Calculated properties

* gaseous Nb(OEt)5, name: pentaethoxoniobium: r2SCAN-D4//ωB97X-D3(BJ) (remark: not checked against measurements) vertical ionization energy 8.48 eV, adiabatic ionization energy 7.78 eV, adiabatic electron affinity 0.40 eV, anion vertical detachment energy 0.97 eV
* the Σ61 (954)[-111] symmetric tilt grain boundary in fcc Rh: DFT (r2SCAN) radius of the largest interstitial hole, to the nearest nucleus 2.21 Å
* aqueous conversion of [CuO(H2O)4]⁺ (square pyramidal, triplet) to [Cu(OH)2(H2O)2]⁺ (square planar, singlet), mass-balanced with liquid-phase water: LC-ωPBE-D3(BJ)/SMD//B3LYP-D4 with no outer waters (remark: not checked against measurements) standard Gibbs energy change at 25 °C 21.8 kJ/mol
* samarium-doped Hf0.5Zr0.5O2, monoclinic P21/c polymorph, 12.5% cation-site substitution, 3.12% of O sites vacant as compensation, stress-free, Hf14Zr14Sm4O62 SQS supercell, one configuration: DFT (r2SCAN) (remark: not checked against measurements; the polar phase is strongly distorted) energy relative to the polar Pca21 phase -26.1 meV per formula unit
* indium gallium zinc oxide (P2/m), N_O, Ga and Zn ordered in rows, charge +1, spin 1, on the O site with 2 Ga and 2 Zn at a mean 1.99 Å, about Cs symmetry, nucleus: In with 6 O at 2.15 to 2.25 Å, 3.12 Å from the atom with the most spin: PBEsol on HSE06 geometries (remark: this charge is never the stable one) quadrupole coupling eQVzz/h of ¹¹⁵In 188 MHz, net spin on the atom (in its Voronoi cell) -0.002 electrons
* amorphous Ga-Zn oxide (Ga:Zn = 2:1), O atom (bonded to 2 Ga and 2 Zn; 3.26 Å from the defect) at interstitial H (charge +1; as a hydroxyl; nearest metals Ga at 2.2 Å, Ga at 2.3 Å, Ga at 2.6 Å, Ga at 2.8 Å and Ga at 3.4 Å): HSE06 on r2SCAN geometries (remark: such values missed their lab check; a learned potential made the glass) quadrupole coupling C_Q of ¹⁷O 3.03 MHz
* slab model of the orthorhombic Pca21 ZrO2 (100) surface (free-standing, 6 cation layers), polar along c, each face carrying 3 H2O per 26 Å² surface cell: one-shot HSE06 on r2SCAN+rVV10 orbitals and geometries (remark: this method missed its lab check; some molecules are loosely bound and turn easily; sensitive to the arrangement of H; the k-mesh can miss a band edge) ionisation energy (from the bulk band edge, face with the higher vacuum level) 7.31 eV, ionisation energy (from the bulk band edge, face with the lower vacuum level) 7.27 eV
* dissociative ionization of gaseous Zr(SH)3 by electron impact to give Zr(SH)2 + SH⁺ + 2 e⁻: r2SCAN-D4//ωB97X-D3(BJ) (remark: not checked against measurements; a ground state's spin is unsure) thermochemical threshold energy at 0 K 14.32 eV
* gaseous 1-C4H8, name: 1-butene: binary-encounter-Bethe (BEB) theory on Hartree-Fock orbitals with an ωB97M-V threshold (remark: not checked against measurements) electron-impact ionization rate coefficient (Maxwellian electrons, kT = 2 eV) 2.1e-16 m³/s, electron-impact ionization rate coefficient (Maxwellian electrons, kT = 3 eV) 1.8e-15 m³/s, electron-impact ionization rate coefficient (Maxwellian electrons, kT = 5 eV) 1.2e-14 m³/s, electron-impact ionization rate coefficient (Maxwellian electrons, kT = 10 eV) 6.6e-14 m³/s
* an isolated pair of neutral Na and Zr atoms, lowest electronic state found, the interaction energy over the bare nuclei's repulsion: scalar-relativistic r2SCAN (remark: not checked against measurements; r2SCAN's free Zr atom has a configuration that isn't the lowest in CCSD(T)) screening function (1.4 Å apart) 0.00408, screening function (1.5 Å apart) 0.00296, screening function (1.6 Å apart) 0.00215, screening function (1.8 Å apart) 0.00116, screening function (2 Å apart) 0.000624, screening function (2.2 Å apart) 0.000291
* bare tungsten(110), reaction HfCl4 → HfCl3* + Cl* at a full inhibitor layer of butyl(dimethylamino)dimethylsilane (bound by SiMe2(nBu)(NMe2) → SiC8H20N* + ½ H2; 2.0 per nm²), 1.48 nm² supercell: optB88-vdW//r2SCAN+rVV10 (remark: not checked against measurements; the inhibitors move aside, over an unknown barrier) reaction energy (from the separated reactants to the adsorbed products) -1.40 eV
* [Ir(NH3)6]⁴⁺ ion in water, doublet state, octahedral geometry: B3LYP-D4/C-PCM with 12 explicit outer waters mean bond length from Ir to ammonia 2.087 Å, number of hydrogen bonds donated to the outer waters 16, number of hydrogen bonds accepted from the outer waters 0.00
* V adatom on free-standing graphene with a divacancy: HSE06+rVV10 on r2SCAN+rVV10 geometries (remark: the same calculation in r2SCAN+rVV10 missed its lab check) binding energy (at its deepest site, against the free atom, positive if bound) 6.30 eV, energy relative to the free atom (at the transition state for passing through) -5.59 eV, energy relative to an adatom on the pristine sheet (at its deepest site) -5.54 eV, energy relative to an adatom on the pristine sheet (at the transition state for passing through) -4.83 eV
* T-phase (P4mm) KNbO3 (001) layer between two grounded Ag (001) contacts, 16 cation planes thick, ending in NbO2 below and KO above, fcc Ag strained to fit the film, abrupt single-domain model, polarized toward the top interface, planes counted from the interface that the polarization points away from: r2SCAN+rVV10 (remark: not checked against measurements) out-of-plane polar cation-anion offset in cation plane 13 0.20 Å, out-of-plane polar cation-anion offset in cation plane 14 0.15 Å, out-of-plane polar cation-anion offset in cation plane 15 0.20 Å, out-of-plane polar cation-anion offset in cation plane 16 0.04 Å
* Ca3Hf2O7 (Ruddlesden-Popper), (001) film at 0% biaxial strain, space group Cmc21: DFT-PBEsol (remark: not checked against measurements) calculated band gap 4.42 eV
* bcc Ta Σ19[-111](532) STGB: DFT-PBEsol (remark: the same calculation in r2SCAN missed its lab check; may depend on the cell's size) grain boundary energy 1.040 J/m²
* vanadium trialuminide (I4/mmm), vanadium-on-aluminum antisite defect, D0_22-ordered, aluminum site at Wyckoff 2b: r2SCAN + defect scattering theory (remark: not checked against measurements; only the initial slope, as a whole at.% may add far less; it's magnetic in only some functionals) residual resistivity in the dilute limit (averaged over directions) 86.7 μΩ cm per at.%, residual resistivity in the dilute limit (along a) 106 μΩ cm per at.%, residual resistivity in the dilute limit (along c) 48.7 μΩ cm per at.%
* Ga(iPr)3 adsorbed on hydroxylated α-Al2O3(0001), with 15.3 bridging OH per nm², coverage 0.73 per nm², intact: r2SCAN+rVV10 shortest bond from adsorbate Ga to surface O 2.28 Å, largest change in Ga-C bond length on adsorption 0.058 Å
* amorphous In-Ga-Zn oxide (In:Ga:Zn = 2:3:1), O atom (bonded to 3 Ga; 3.72 Å from the defect) at interstitial H (charge -1; as H on metal; nearest metals Ga at 1.6 Å, In at 2.2 Å, Ga at 3.0 Å, Zn at 3.0 Å and Ga at 3.3 Å): HSE06 on r2SCAN geometries (remark: such values missed their lab check; a learned potential made the glass; usually not the lowest form at this charge; includes a lasting rearrangement of the glass) quadrupole coupling C_Q of ¹⁷O 5.65 MHz
* aqueous conversion of [Ge(C2O4)(OH)3(H2O)]⁻ (distorted octahedral, singlet, ligand bound by 2 carboxyl O) to [Ge(C2O4)(OH)3]⁻ (trigonal bipyramidal, singlet, ligand bound by 2 carboxyl O), balanced by liquid water; ligand, in any protonation state: oxalate: PBE0-D3(BJ)/SMD//B3LYP-D4 with no outer waters (remark: not checked against measurements) standard Gibbs energy change at 25 °C -18.2 kJ/mol
* gas-phase reaction Al(N(CH3)2)2(CH3) → AlH(N(CH3)2)(CH3) + CH3NCH2: r2SCAN+rVV10//PBE0-D3(BJ) (remark: the same calculation in ωB97M-V missed its lab check on main-group barriers; the saddle lies below the separated products) activation enthalpy at 298 K (one step) 158.5 kJ/mol
* amorphous Si2N2O, reaction Si-N + NH3 → Si-NH2 + H-N of one molecule with one Si-N bond, at one 1.87 Å bond picked for a low product, with the attacked Si bonded to 1 O and 3 N, and the leaving N to 3 Si at angles of 89° and 153° to the bond: PBE0-D3(BJ) on r2SCAN+rVV10 geometries (remark: not checked against measurements; a learned potential made the glass) energy of the molecule beside the bond before it reacts (relative to the free gas and the empty glass) -0.60 eV
* m-hafnium(IV) oxide, N_O-V_O complex, charge 0, spin 1/2, on the O site with 4 Hf at a mean 2.20 Å and the O site with 3 Hf at a mean 2.08 Å, about C1 symmetry, nucleus: O with 4 Hf at 2.15 to 2.28 Å, 6.05 Å from the atom with the most spin: r2SCAN on HSE06 geometries (remark: in a test radical the isotropic part was over 25% off the all-electron value) isotropic ¹⁷O hyperfine coupling a -10.3 MHz, axial ¹⁷O hyperfine coupling b (A∥ = a + 2b) -1.14 MHz
* SiC (P63mc), interstitial H at the stacking fault (4,1) on (0001), 4H polytype, Zhdanov numbers counted towards the Si face, charge +1, relative to its lowest site in the bulk on the polar fault's lower-energy side: PBEsol on rescaled r2SCAN geometries (VASP) (remark: not checked against measurements; uncertain by about 0.005 eV from the potential step across the fault) site energy (1.7 Å from the fault's middle towards the anion face, beside 1 C) 0.035 eV, site energy (3.5 Å from the fault's middle towards the anion face, beside 1 C) 0.015 eV
* the reaction NH2N* → NHN* + H* on Mo(321): optB88-vdW//rev-vdW-DF2 (remark: the same calculation in rev-vdW-DF2 missed its lab check) activation barrier from the adsorbed reactant 1.08 eV
* α-cristobalite SiO2 (101) with silanol number α_OH = 4.9 nm⁻² (single silanols), O atom (in C2H6InO3; bonded to 2 O) of the adsorbed product of the step O-InMe2* + O3 → O-InMe(OOOMe)* (earlier: InMe3 binds at O-H and loses Me as CH4), surface coverage 0.61 nm⁻²: r2SCAN ΔSCF on r2SCAN+rVV10 geometries (remark: its lab check passed, but had no case like this; the product may have lower forms) core-level O 1s binding energy (from the vacuum level of the adsorbate-free surface, calibrated to one measured line) 540.45 eV, core-level O 1s binding-energy shift (relative to the substrate's own line) 2.47 eV, initial-state part of the O 1s shift (relative to the substrate's own line) 2.83 eV, final-state (screening) part of the O 1s shift (relative to the substrate's own line) -0.36 eV
* gaseous AuO⁺, cation of: gold monoxide: ωB97M-V//ωB97X-D3(BJ) ground-state spin multiplicity 3
* AlMe2Cl adsorbed on AlN(0001), with OH on three in four of the top Al atoms and H2O on the rest, molecularly adsorbed at 1.00 per nm²: RPBE-D3//r2SCAN+rVV10 (remark: not checked against measurements; the slab has an unscreened polarization field; counts from the monomer, though the vapour can be largely dimers; the surface is metastable, as it has a lower form) adsorption energy (negative if bound) -1.37 eV
* amorphous multicomponent oxide with In, Ga and Zn cations in a mole ratio of 4:2:3, O atom (of a hydroxyl; neighbours Zn at 2.10 Å (which has 4 O), In at 2.16 Å (6 O), In at 2.25 Å (6 O); H at 0.989 Å; 0.99 Å from the defect) at interstitial H (charge +1; as a hydroxyl; nearest metals Zn at 2.4 Å, Zn at 2.5 Å, Ga at 2.6 Å, In at 2.7 Å and In at 2.8 Å): DFT (r2SCAN) (remark: not checked against measurements; a learned potential made the glass; without the cell's charged background, about 0.2 eV higher per unit of positive charge; with the core hole its sign may differ) initial-state O 1s binding-energy shift (relative to its element's mean in the defect-free film) 0.65 eV, initial-state O 1s binding-energy shift (relative to the same atom without the defect) 0.98 eV
* surface step Ti(CH3)(NH)Cl3* + H* → Ti(NH)Cl3* + CH4* on the N/Ti-terminated (100) face of TiN: harmonic transition-state theory on RPBE//rev-vdW-DF2 log10 of the forward rate constant in s⁻¹ (200 °C, per site at unit coverages) 0.0, log10 of the forward rate constant in s⁻¹ (300 °C, per site at unit coverages) 2.1, log10 of the forward rate constant in s⁻¹ (400 °C, per site at unit coverages) 3.5, log10 of the backward rate constant in s⁻¹ (300 °C, per site at unit coverages) -11.5
* amorphous indium gallium oxide with an atomic In:Ga ratio of 1:1, In atom (neighbours O at 2.07, 2.10, 2.10, 2.16 and 2.26 Å; nearest metal In at 3.17 Å; 5.02 Å from the defect) at an O vacancy (charge +1; the missing O was bonded to 1 In and 2 Ga; nearest metals In at 1.5 Å, Ga at 1.8 Å, Ga at 3.5 Å, Ga at 3.5 Å and In at 3.5 Å): LAK on r2SCAN geometries (remark: not checked against measurements; a learned potential made the glass; the isotropic part lacks core polarization; this form is never the stable one in HSE06) isotropic ¹¹⁵In hyperfine coupling 44.6 MHz, principal ¹¹⁵In hyperfine value (smallest in size) 41.1 MHz, principal ¹¹⁵In hyperfine value (middle in size) 41.8 MHz, principal ¹¹⁵In hyperfine value (largest in size) 50.8 MHz
* bimolecular surface reaction of Al(CH3)3F and RuOF3 adsorbates to Al(CH3)2F and RuO(CH3)F3 adsorbates on the (0001) face of ruthenium: harmonic transition-state theory on r2SCAN+rVV10//rev-vdW-DF2 (remark: the same calculation in rev-vdW-DF2 missed its lab check on barriers; a bond is so stretched that an adsorbate may be little more than its pieces; a pose with a barely broken bond is lower; the barrier may be far too high, as the path may not begin at the reactant's lowest pose; the path may not begin at the reactant's pose; only an estimate, as no saddle converged; a reactant or product has no intact minimum) log10 of the forward rate constant in s⁻¹ (200 °C, per site at unit coverages) -10.8, log10 of the forward rate constant in s⁻¹ (300 °C, per site at unit coverages) -6.4, log10 of the forward rate constant in s⁻¹ (400 °C, per site at unit coverages) -3.3